scission by aqueous HF2⁻ of the Mo–N bond in a MoO2(OH)-NHMoO2OH cluster modeling the oxidized surface of molybdenum nitride, 3 additional explicit water molecules, 1 M etchant, pathway in which the metal first binds the incoming group; ωB97M-V/SMD//B3LYP-D4 (remark: this method missed its lab check; another path, with a much lower barrier, may be taken instead; the metal has fewer neighbors than in many solids, so may react far more easily than its film; the metal may hold too few waters; ωB97M-V's barriers on metals are below measured ones; forms with a further bridge, which can be much lower, were left out); ΔE‡_elec(gas) contribution to ΔG‡ (25 °C) 80.3 kJ mol⁻¹; implicit solvation contribution to the free energy barrier at 25 °C -66.9 kJ mol⁻¹; zero-point component ΔE_ZPE of the Gibbs activation energy at 25 °C 4.5 kJ mol⁻¹; thermal enthalpy term in the activation free energy at 25 °C -2.4 kJ mol⁻¹; entropic contribution (−TΔS‡) to the Gibbs free energy of activation at 25 °C 5.4 kJ mol⁻¹
Sn–N bond scission in SnF3-NHSn(OH)3 (oxidized Sn nitride surface cluster) by aqueous HF in the presence of H3O⁺, 3 additional explicit water molecules, 1 M preassociated etchant, incoming ligand binds to the metal first; ωB97M-V/SMD//B3LYP-D4 (remark: this method missed its lab check; the metal has fewer neighbors than in many solids, so may react far more easily than its film; the metal may hold too few waters; ωB97M-V's barriers on metals are below measured ones; forms with a further bridge, which can be much lower, were left out); ΔE‡_elec(gas) contribution to ΔG‡ (25 °C) 39.3 kJ mol⁻¹; implicit solvation contribution to the free energy barrier at 25 °C 60.0 kJ mol⁻¹; zero-point component ΔE_ZPE of the Gibbs activation energy at 25 °C -9.6 kJ mol⁻¹; thermal enthalpy term in the activation free energy at 25 °C 2.3 kJ mol⁻¹; entropic contribution (−TΔS‡) to the Gibbs free energy of activation at 25 °C -3.9 kJ mol⁻¹
aqueous-phase oxidation of SiF3-Ge(GeH3)3 (a cluster representing SiGe) at the Si-Ge bond by the HO2⁻ ion, 1 M etchant, +3 explicit H2O, multi-step oxidation; ωB97M-V/SMD//B3LYP-D4 (remark: this method missed its lab check; another path, with a much lower barrier, may be taken instead; ωB97M-V's barriers for Ge and SiGe are far above those from measured etch rates); ΔE‡_elec(gas) contribution to ΔG‡ (25 °C) 9.3 kJ mol⁻¹; implicit solvation contribution to the free energy barrier at 25 °C 34.6 kJ mol⁻¹; zero-point component ΔE_ZPE of the Gibbs activation energy at 25 °C -6.2 kJ mol⁻¹; thermal enthalpy term in the activation free energy at 25 °C 0.0 kJ mol⁻¹; entropic contribution (−TΔS‡) to the Gibbs free energy of activation at 25 °C -1.1 kJ mol⁻¹
the aqueous oxidation of the Ge-Si bond of GeH(SiH3)(OH)-SiH3 (a cluster model of SiGe) by HO2⁻, 3 further explicit waters, etchant at 1 mol/L, multistep oxidation; ωB97M-V/SMD//B3LYP-D4 (remark: this method missed its lab check; ωB97M-V's barriers for Ge and SiGe are far above those from measured etch rates); ΔE‡_elec(gas) contribution to ΔG‡ (25 °C) 21.7 kJ mol⁻¹; implicit solvation contribution to the free energy barrier at 25 °C 10.4 kJ mol⁻¹; zero-point component ΔE_ZPE of the Gibbs activation energy at 25 °C -0.2 kJ mol⁻¹; thermal enthalpy term in the activation free energy at 25 °C -3.3 kJ mol⁻¹; entropic contribution (−TΔS‡) to the Gibbs free energy of activation at 25 °C 8.9 kJ mol⁻¹
aqueous reaction Si(NH2)3-N(SiH3)2 + NH2O⁻ (Si–N scission, SiN_x cluster model), 3 additional explicit H₂O, etchant at 1 mol L⁻¹, associative reaction path; ωB97M-V/SMD//B3LYP-D4 (remark: this method missed its lab check; ωB97M-V's Si-N barriers are far below those from measured etch rates); ΔE‡_elec(gas) contribution to ΔG‡ (25 °C) -63.0 kJ mol⁻¹; implicit solvation contribution to the free energy barrier at 25 °C 50.1 kJ mol⁻¹; thermal enthalpy term in the activation free energy at 25 °C -1.7 kJ mol⁻¹
aqueous Si-N bond scission in Si(OSiH3)2(NH2)-NHSiH3, a silicon oxynitride cluster, by 2 HF, 3 additional explicit water molecules, 1 M preassociated etchant, associative pathway; ωB97M-V/SMD//B3LYP-D4 (remark: this method missed its lab check; probably overstates the barrier, as another protonated group would leave first; rough, as its top isn't a saddle; ωB97M-V's Si-N barriers are far below those from measured etch rates); ΔE‡_elec(gas) contribution to ΔG‡ (25 °C) 47.6 kJ mol⁻¹; implicit solvation contribution to the free energy barrier at 25 °C -19.2 kJ mol⁻¹; zero-point component ΔE_ZPE of the Gibbs activation energy at 25 °C -1.0 kJ mol⁻¹; thermal enthalpy term in the activation free energy at 25 °C -0.5 kJ mol⁻¹; entropic contribution (−TΔS‡) to the Gibbs free energy of activation at 25 °C -2.9 kJ mol⁻¹
the aqueous cleavage of the Si-N bond of Si(NH2)2F-N(SiH3)2 (a cluster model of silicon nitride) by water (helped by NH3), 3 further explicit waters, etchant at 1 mol/L, associative path; ωB97M-V/SMD//B3LYP-D4 (remark: this method missed its lab check; probably overstates the barrier, as another protonated group would leave first; ωB97M-V's Si-N barriers are far below those from measured etch rates); ΔE‡_elec(gas) contribution to ΔG‡ (25 °C) 112.1 kJ mol⁻¹; implicit solvation contribution to the free energy barrier at 25 °C -31.3 kJ mol⁻¹; zero-point component ΔE_ZPE of the Gibbs activation energy at 25 °C -10.9 kJ mol⁻¹; thermal enthalpy term in the activation free energy at 25 °C -3.1 kJ mol⁻¹; entropic contribution (−TΔS‡) to the Gibbs free energy of activation at 25 °C 8.4 kJ mol⁻¹
aqueous cleavage of the Si-O bond of Si(C6H5)(OH)2-OSiH3 (a cluster model of a low-k film or a silane's monolayer) by OH⁻, 3 additional explicit H₂O, etchant at 1 mol L⁻¹, associative reaction path; ωB97M-V/SMD//B3LYP-D4 (remark: this method missed its lab check); ΔE‡_elec(gas) contribution to ΔG‡ (25 °C) 49.8 kJ mol⁻¹; implicit solvation contribution to the free energy barrier at 25 °C -0.7 kJ mol⁻¹; zero-point component ΔE_ZPE of the Gibbs activation energy at 25 °C -5.5 kJ mol⁻¹; thermal enthalpy term in the activation free energy at 25 °C -0.9 kJ mol⁻¹; entropic contribution (−TΔS‡) to the Gibbs free energy of activation at 25 °C 0.4 kJ mol⁻¹
Si-H bond oxidation by H2O2 in aqueous solution (Si cluster model Si(SiH3)3-H), single-step oxidation in 1 M etchant, 3 extra water molecules treated explicitly; ωB97M-V/SMD//B3LYP-D4 (remark: this method missed its lab check); ΔE‡_elec(gas) contribution to ΔG‡ (25 °C) 73.9 kJ mol⁻¹; implicit solvation contribution to the free energy barrier at 25 °C 29.4 kJ mol⁻¹; zero-point component ΔE_ZPE of the Gibbs activation energy at 25 °C -5.3 kJ mol⁻¹; thermal enthalpy term in the activation free energy at 25 °C 2.2 kJ mol⁻¹; entropic contribution (−TΔS‡) to the Gibbs free energy of activation at 25 °C 47.2 kJ mol⁻¹
the aqueous cleavage of the Si-N bond of Si(NHSiH3)(NH2)2-NHSiH3 (a cluster model of silicon nitride) by HO2⁻ (keeping its O-O bond), 3 further explicit waters, etchant at 1 mol/L, associative path; ωB97M-V/SMD//B3LYP-D4 (remark: this method missed its lab check; ωB97M-V's Si-N barriers are far below those from measured etch rates); ΔE‡_elec(gas) contribution to ΔG‡ (25 °C) -69.3 kJ mol⁻¹; implicit solvation contribution to the free energy barrier at 25 °C 59.9 kJ mol⁻¹; zero-point component ΔE_ZPE of the Gibbs activation energy at 25 °C 7.4 kJ mol⁻¹; thermal enthalpy term in the activation free energy at 25 °C -4.6 kJ mol⁻¹; entropic contribution (−TΔS‡) to the Gibbs free energy of activation at 25 °C 63.6 kJ mol⁻¹
aqueous reaction HfF3-OSi(OH)3 + H3PO4 (Hf–O cleavage, Hf silicate cluster model), 3 additional explicit water molecules, 1 M etchant, pathway in which the metal first binds the incoming group; ωB97M-V/SMD//B3LYP-D4 (remark: this method missed its lab check; the metal has fewer neighbors than in many solids, so may react far more easily than its film; the metal may hold too few waters; ωB97M-V's barriers on metals are below measured ones; forms with a further bridge, which can be much lower, were left out); ΔE‡_elec(gas) contribution to ΔG‡ (25 °C) 4.7 kJ mol⁻¹; zero-point component ΔE_ZPE of the Gibbs activation energy at 25 °C 7.1 kJ mol⁻¹; thermal enthalpy term in the activation free energy at 25 °C -3.2 kJ mol⁻¹; entropic contribution (−TΔS‡) to the Gibbs free energy of activation at 25 °C 8.0 kJ mol⁻¹
oxidation of the Ge–H bond in the SiGe cluster model GeH(SiH3)2–H by H2SO5 in aqueous solution, extra explicit H2O: 3, etchant: 1 M and preassociated, oxidation: single-step; ωB97M-V/SMD//B3LYP-D4 (remark: this method missed its lab check; B3LYP-D4 and ωB97M-V disagree, so the saddle may be misplaced; probably too high, as this functional overestimates saddles with a long O-O bond; ωB97M-V's barriers for Ge and SiGe are far above those from measured etch rates); ΔE‡_elec(gas) contribution to ΔG‡ (25 °C) 87.5 kJ mol⁻¹; implicit solvation contribution to the free energy barrier at 25 °C -4.6 kJ mol⁻¹; zero-point component ΔE_ZPE of the Gibbs activation energy at 25 °C -3.0 kJ mol⁻¹; thermal enthalpy term in the activation free energy at 25 °C 2.4 kJ mol⁻¹; entropic contribution (−TΔS‡) to the Gibbs free energy of activation at 25 °C 47.3 kJ mol⁻¹